First-principles data

Calculations on a neutral Si vacancy in TaTi5C4Si2 (space group P-3m1) (48-atom cell, from the pure elements) with hybrid DFT (HSE06) (remark: doubtful: it includes the strain energy of another functional's geometry) yield a ΔE$_{f}$ of 2.25 eV.